Calculated properties

Crystal	Symmetry	Method	Lowest optical phonon at the zone centre (negative if imaginary) [cm⁻¹]
orthorhombic PdNb2	Fmmm, orthorhombic	HSE12s	81.07